Simulation summary

alpha-cristobalite SiO$_{2}$ (101) surface carrying 4.9 × 10¹⁴ single silanols/cm², band of the Si-O stretch of OH bonded to Hf and Si (one mode per cell) at the reacting site after the step Hf-O-H* + TiCl4 → Hf-O-TiCl3* + HCl (earlier: HfCl4 binds at O-H and loses Cl as HCl, then H2O replaces the grafted group's Cl with OH, releasing HCl (three times)), slab model with a cell area of 1.6 nm² | r2SCAN+rVV10 (remark: the product may have lower forms) | average length of the stretching bonds 1.688 Å | Cartesian IFC between the bonded atoms in the bond direction 17.0 eV/Å²